First-principles data

[r2SCAN+U] Pb₄Bi₃Fe₂Cr₃O₁₆ in #8: formation energy from the elements = -1.60 eV atom⁻¹
[r2SCAN+U] K₃Ni₂SbO₆ in #12: maximum on-site magnetic moment = 1.71 Bohr magnetons, Js = 0.00 T, energy advantage of parallel spin alignment over the best alternative arrangement = -1 meV per magnetic atom
[r²SCAN] Mg₄RhPd₆As₆ in #229: D_calc = 7.67 g/cc, decomposition energy ΔEd (compound minus competing phases) = 27 meV per atom, cohesive energy (E_coh) = 3.76 eV atom⁻¹, N(EF) = 0.34 per eV per atom
[r2SCAN+rVV10] AgSn₂SbTe₂Se₂ in #65: net magnetic moment μ = 0.00 μB/atom